Simulation summary

reaction Ru(cymene)(tmm)* → Ru(cyclo[C(C(CH3)2)CHCHC(CH3)CHCH])(tmm)* + H* on Ru(0001) precovered with 3.8 NH per nm², 1.59 nm² cell, cymene: p-cymene, tmm: trimethylenemethane / optB88-vdW//rev-vdW-DF2 (remark: the same calculation in rev-vdW-DF2 missed its lab check on clean surfaces' barriers; any barrier to entering the layer is left out) / apparent activation energy relative to the gas-phase reactant -0.49 eV
*HCHO → *CH$_2$ + *O on Mo(110) predosed with bromine to 6.2 atoms nm⁻², A = 1.12 nm² / rev-vdW-DF2 (remark: this method missed its lab check on clean surfaces' barriers; any barrier to entering the layer is left out) / apparent activation energy relative to the gas-phase reactant -1.40 eV